Calculated properties

According to RPBE, Hf on Si's site near Si on Co's site in CoSi2 [Fm-3m, #225] (remark: not checked against measurements) has a formation energy relative to that of off-center Hf on Co's site of -0.52 eV.